Relaxed structures from a DFT study of these cases:
- the reaction LaCl3* + pyridine(g) → LaCl3(py)* (py = pyridine) at a top La atom (originally bonded to 6 O) on bare hexagonal La2O3(0001)
- the reaction LaCl3(py)* + 3 H* (on O) → La vacancy holding 3 H + LaCl3(py)(g) (py = pyridine) at a top La atom (originally bonded to 6 O) on bare hexagonal La2O3(0001)
- the reaction La* + 3 HCl(g) + pyridine(g) → La vacancy holding 3 H + LaCl3(py)(g) (py = pyridine) at a top La atom (originally bonded to 6 O) on bare hexagonal La2O3(0001)
- the etch reaction 1/2 La2O3(s) + 3 HCl(g) + pyridine(g) → LaCl3(py)(g) + 1.5 H2O(g) (py = pyridine) of bulk La2O3 (P-3m1)
- a top La atom (originally bonded to 6 O) carrying 3 Cl (the surface has 3 H on its O atoms) on bare hexagonal La2O3(0001)
- a top La atom (originally bonded to 6 O) carrying 3 Cl and 1 py (the surface has 3 H on its O atoms; py = pyridine) on bare hexagonal La2O3(0001)

They can include metastable forms and reference structures, such as a clean host or a free molecule. Learned potentials proposed many of the starting structures, and made any amorphous part.

A slab (C5Cl3H8La36NO54), relaxed in r2SCAN+rVV10 with the first 45 atoms held:
107
Lattice="11.7859 0 0 -5.893 10.2069 0 0 0 30" pbc="T T F"
O 1.963 1.134 6
O 5.891 1.134 6
O 9.82 1.134 6
O -0.001 4.536 6
O 3.927 4.536 6
O 7.856 4.536 6
O -1.966 7.938 6
O 1.963 7.938 6
O 5.891 7.938 6
La -0.001 2.267 6.603
La 3.928 2.267 6.603
La 7.856 2.267 6.603
La -1.965 5.67 6.603
La 1.963 5.67 6.603
La 5.892 5.67 6.603
La -3.93 9.072 6.603
La -0.001 9.072 6.603
La 3.928 9.072 6.603
O 3.926 0 8.106
O 7.855 0 8.106
O 11.784 0 8.106
O 1.962 3.402 8.106
O 5.891 3.402 8.106
O 9.819 3.402 8.106
O -0.002 6.805 8.106
O 3.926 6.805 8.106
O 7.855 6.805 8.106
La 1.96 1.131 9.585
La 5.888 1.131 9.585
La 9.817 1.131 9.585
La -0.005 4.533 9.585
La 3.924 4.533 9.585
La 7.853 4.533 9.585
La -1.969 7.936 9.585
La 1.96 7.936 9.585
La 5.888 7.936 9.585
O -0.004 2.265 10.241
O 3.924 2.265 10.241
O 7.853 2.265 10.241
O -1.968 5.668 10.241
O 1.96 5.668 10.241
O 5.889 5.668 10.241
O -3.933 9.07 10.241
O -0.004 9.07 10.241
O 3.924 9.07 10.241
O 1.957 1.086 12.021
O 5.884 1.142 11.974
O 9.806 1.089 11.955
O 3.894 4.502 12.037
O 7.895 4.54 12.03
O 5.877 7.994 12.022
O 0.02 4.584 12.213
O 1.936 7.949 12.154
O -1.914 7.941 12.473
La 5.889 5.685 12.614
La -0.032 2.196 12.711
La 3.906 2.224 12.686
La 7.878 2.256 12.657
La 2.043 5.685 12.744
La -2.017 5.604 12.774
La -4.028 9.102 12.823
La 3.949 9.094 12.772
La 0.059 9.21 12.793
O 11.62 0.125 13.993
O 9.796 3.039 14.212
O 4.259 6.566 14.168
O 7.508 6.624 14.177
O 4.067 0.399 14.332
O 7.753 0.556 14.278
O 5.915 3.43 14.329
O 2.214 3.074 14.431
O 1.554 5.865 15.096
O 0.161 8.678 15.248
O -1.821 5.664 15.256
La 3.979 4.574 15.526
La 7.737 4.585 15.518
O -4.044 9.078 15.542
La 9.839 1.095 15.633
La 5.811 7.785 15.639
La -1.994 8.006 15.73
O 3.748 8.951 15.672
La 5.923 0.948 15.767
La 2.139 1.14 15.891
La 0.021 4.389 15.93
O 0.048 2.115 16.434
O 5.921 5.591 16.433
La 1.943 7.757 16.394
O 7.99 2.5 16.741
O 4.178 2.484 16.756
O -1.867 9.938 17.212
H 7.871 2.19 17.647
H 4.138 2.533 17.717
Cl 2.42 4.989 17.933
Cl -0.595 6.663 17.929
H -1.428 9.863 18.066
Cl 1.395 10.078 18.146
H 4.057 10.069 18.354
N 4.361 8.043 18.507
C 4.811 9.309 18.542
H 0.518 0.492 18.829
H 4.839 6.067 18.819
C 5.228 7.078 18.831
C 6.122 9.653 18.825
C 6.569 7.327 19.13
C -4.755 8.633 19.107
H -3.713 8.857 19.305
H 7.23 6.501 19.359

A slab (C5Cl3H8La36NO54), relaxed in r2SCAN+rVV10 with the first 45 atoms held:
107
Lattice="11.7859 0 0 -5.893 10.2069 0 0 0 30" pbc="T T F"
O 1.963 1.134 6
O 5.891 1.134 6
O 9.82 1.134 6
O -0.001 4.536 6
O 3.927 4.536 6
O 7.856 4.536 6
O -1.966 7.938 6
O 1.963 7.938 6
O 5.891 7.938 6
La -0.001 2.267 6.603
La 3.928 2.267 6.603
La 7.856 2.267 6.603
La -1.965 5.67 6.603
La 1.963 5.67 6.603
La 5.892 5.67 6.603
La -3.93 9.072 6.603
La -0.001 9.072 6.603
La 3.928 9.072 6.603
O 3.926 0 8.106
O 7.855 0 8.106
O 11.784 0 8.106
O 1.962 3.402 8.106
O 5.891 3.402 8.106
O 9.819 3.402 8.106
O -0.002 6.805 8.106
O 3.926 6.805 8.106
O 7.855 6.805 8.106
La 1.96 1.131 9.585
La 5.888 1.131 9.585
La 9.817 1.131 9.585
La -0.005 4.533 9.585
La 3.924 4.533 9.585
La 7.853 4.533 9.585
La -1.969 7.936 9.585
La 1.96 7.936 9.585
La 5.888 7.936 9.585
O -0.004 2.265 10.241
O 3.924 2.265 10.241
O 7.853 2.265 10.241
O -1.968 5.668 10.241
O 1.96 5.668 10.241
O 5.889 5.668 10.241
O -3.933 9.07 10.241
O -0.004 9.07 10.241
O 3.924 9.07 10.241
O 1.958 1.087 12.022
O 5.884 1.141 11.975
O 9.805 1.09 11.955
O 3.895 4.502 12.037
O 7.895 4.54 12.031
O 5.877 7.995 12.022
O 0.02 4.583 12.213
O 1.937 7.947 12.155
O -1.914 7.94 12.48
La 5.889 5.686 12.614
La -0.033 2.196 12.711
La 3.908 2.225 12.686
La 7.878 2.256 12.658
La 2.043 5.683 12.744
La -2.017 5.603 12.775
La -4.028 9.103 12.823
La 3.947 9.095 12.772
La 0.059 9.21 12.795
O 11.616 0.126 13.994
O 9.796 3.041 14.212
O 4.261 6.568 14.17
O 7.507 6.625 14.18
O 4.069 0.402 14.333
O 7.754 0.555 14.278
O 5.915 3.433 14.33
O 2.218 3.078 14.433
O 1.553 5.869 15.097
O -1.821 5.665 15.257
O 0.158 8.681 15.251
La 3.98 4.577 15.528
La 7.737 4.587 15.52
O -4.044 9.083 15.54
La 9.841 1.096 15.633
La 5.811 7.788 15.64
La -1.996 8.008 15.73
O 3.748 8.952 15.681
La 5.923 0.949 15.768
La 2.141 1.144 15.892
La 0.021 4.392 15.931
O 0.048 2.118 16.436
O 5.921 5.594 16.436
La 1.942 7.76 16.396
O 7.99 2.501 16.741
O 4.179 2.486 16.758
O -1.871 9.94 17.213
H 7.871 2.191 17.647
H 4.142 2.533 17.719
Cl 2.42 4.992 17.934
Cl -0.6 6.662 17.931
H -1.429 9.866 18.065
Cl 1.389 10.079 18.15
H 4.049 10.077 18.364
N 4.356 8.051 18.515
C 4.804 9.317 18.55
H 0.511 0.501 18.833
H 4.836 6.075 18.822
C 5.224 7.086 18.834
C 6.116 9.663 18.83
C 6.566 7.337 19.129
C -4.76 8.643 19.108
H -3.718 8.868 19.302
H 7.229 6.511 19.354
